crystal, space group, system, theory, remark, formation energy E_f [eV]
rhombohedral Ge11Si, R3, "Va_Si⁰ center, 48-site supercell, μ_Si at the Si-rich limit", AM05, doubtful: it includes the strain energy of another functional's geometry, 2.0
TiZrCN, R3m, "neutral Ti-on-Zr antisite, 28-atom cell, from the pure elements", r²SCAN, -, 0.2
hexagonal Ni3Mo, P63/mmc, "Mo_Ni⁰ center, 24-site supercell, μ_Ni at the Ni-rich limit", r²SCAN, -, 0.3
monoclinic Bi2Ag9Y, C2/m, "Va_Ag⁰ center (site 1 of 3), 36-atom cell, μi = μi(pure element)", GGA-PBEsol, -, 0.4
orthorhombic Hf5Sb3, Fmmm, "Va_Hf⁰ center (4-fold site), 32-site supercell, μ_Hf at the Hf-rich limit", PET-OMAD-S (machine-learned potential), -, 1.1
hexagonal AlCu3Ti2, P63/mmc, "Va_Ti⁰ center, 36-atom cell, μi = μi(pure element)", r2SCAN+D3(BJ)-ATM, -, 2.9
tetragonal ordered IrGa0.75Al0.25, P4/mmm, "He_i⁰ center, 32-atom cell, μi = μi(pure element)", r2SCAN+SOC, doubtful: it includes the strain energy of another functional's geometry, 4.8
trigonal Bi2K2RbCs3, P3m1, "Va_K⁰ center (9-fold site), 32-atom cell, μi = μi(pure element)", HSE, doubtful: it includes the strain energy of another functional's geometry, 1.3
Sr3PdGa3, P-1, "neutral H interstitial, 28-atom cell, from the pure elements", vdW-DF-cx, doubtful: it includes the strain energy of another functional's geometry, -0.5
tetragonal PtIr, P4/nmm, "Va_Ir⁰ center, 32-site supercell, μ_Pt at the Pt-rich limit", GGA-PBEsol, -, 1.3
Sn8Ge2S9Se, P1, "neutral S-on-Sn antisite (site 5 of 8), 40-atom cell, from the pure elements", r²SCAN, doubtful: it includes the strain energy of another functional's geometry, 1.6
orthorhombic AlGa2P2As, Pmm2, "Va_Ga⁰ center (site 4 of 4), 24-atom cell, μi = μi(pure element)", GGA-PBEsol, -, 4.4
In3GaS4, Pm, "neutral S vacancy (site 4 of 4), 32-atom cell, from the pure elements", HSE, doubtful: it includes the strain energy of another functional's geometry, 2.4
monoclinic ZnCd5S3Se3, Cm, "Va_Cd⁰ center (site 2 of 5), 24-atom cell, μi = μi(pure element)", MACE-MPA-0+D3(BJ) (machine-learned potential), -, 2.7
hexagonal Ga3Ru2La, P6/mmm, "Va_La⁰ center, 36-atom cell, μi = μi(pure element)", PET-OMAD-S (machine-learned potential), -, 2.9
cubic Cu7P, Fm-3m, "Va_P⁰ center, 32-site supercell, μ_Cu at the Cu-rich limit", r²SCAN, -, 1.0
tetragonal Ag2La5Sb, I4/mcm, "Va_Ag⁰ center, 32-atom cell, μi = μi(pure element)", r²SCAN, -, 1.0
trigonal Sn3Ge7Si2, P3m1, "Ge_Sn⁰ center (next to 1 Si and 3 Sn), 36-atom cell, μi = μi(pure element)", PET-OMat-S (machine-learned potential), -, -0.4
trigonal In3AgAu2Ca3, P31m, "Va_Au⁰ center, 27-atom cell, μi = μi(pure element)", r2SCAN+D3(BJ)+SOC, doubtful: it includes the strain energy of another functional's geometry, 1.8
trigonal AgYS2, P3m1, "S_Ag⁰ center, 36-atom cell, μi = μi(pure element)", AM05, doubtful: it includes the strain energy of another functional's geometry, 1.5
tetragonal NiLaSiN, P4/nmm, "Va_Ni⁰ center, 32-atom cell, μi = μi(pure element)", vdW-DF2, doubtful: it includes the strain energy of another functional's geometry, 1.5
tetragonal In3Pt12Fe, P4/mmm, "Va_Pt⁰ center (site 3 of 5), 32-atom cell, μi = μi(pure element)", r2SCAN+rVV10, -, 1.4
Ba3Mg2Cu2Sb4, P-3m1, "neutral Sb vacancy (4-fold site), 44-atom cell, from the pure elements", DFT-LDA, doubtful: it includes the strain energy of another functional's geometry, 3.4
hexagonal ordered Sn0.5Ge0.25Si0.25, P63mc, "Va_Sn⁰ center (next to 1 Ge and 3 Sn), 32-atom cell, μi = μi(pure element)", mBEEF, doubtful: it includes the strain energy of another functional's geometry, 0.9
orthorhombic PdHfSi, Pnma, "Pd_Si⁰ center, 24-atom cell, μi = μi(pure element)", GGA-PBEsol, -, 2.1
HfCoAl5, P4/mmm, "neutral Co-on-Al antisite (12-fold site), 28-atom cell, from the pure elements", GGA-PBEsol, -, -0.6
trigonal NiPtCoSi6, P3m1, "Va_Ni⁰ center, 36-atom cell, μi = μi(pure element)", GGA-PBEsol, -, 2.8
tetragonal Pd8Ti, I4/mmm, "Va_Pd⁰ center (next to 10 Pd and 2 Ti), 27-site supercell, μ_Pd at the Pd-rich limit", GGA-PBEsol, -, 1.6
Ca2Ir3PdGe4, P-4m2, "neutral B interstitial, 30-atom cell, from the pure elements", rev-vdW-DF2, doubtful: it includes the strain energy of another functional's geometry, 1.1
rhombohedral Zr2Be17, R-3m, "Va_Be⁰ center (10-fold site), 38-site supercell, μ_Be at the Be-rich limit", GGA-PBEsol, -, 2.0
hexagonal Lu5Ge3C, P63/mcm, "Va_C⁰ center, 36-atom cell, μi = μi(pure element)", r²SCAN, -, -0.4
monoclinic Sn4Ag2Ni3Pd3, P2/m, "Va_Ag⁰ center (site 2 of 2), 24-atom cell, μi = μi(pure element)", r²SCAN, -, 0.3